Q: What does MS1 give for Cu3PtRh3 in R3m, no. 160 (at the lattice parameters of Co3PtCu3)?
A: The density of states within about 0.2 eV of the Fermi level is 1.094 states/eV per atom.

Task: estimate the GGA-PBEsol result for AlPtSr2 in R3m, no. 160.
Answer: density of states within about 0.2 eV of the Fermi level 0.827 states/eV per atom and mean Fermi velocity 4.082 10⁵ m/s

Task: estimate the LDA result for Cu2NbMg in Fm-3m, no. 225.
Answer: density of states within about 0.2 eV of the Fermi level 0.523 states/eV per atom, mean Fermi velocity 4.396 10⁵ m/s, shear modulus (Hill average) 70.07 GPa, Young's modulus (Hill average) 183.1 GPa, elastic constant C11 207.3 GPa and elastic constant C12 132.8 GPa

Q: What does AM05 give for TiHfN2 in Pmmn, no. 59?
A: The density of states within about 0.2 eV of the Fermi level is 0.355 states/eV per atom.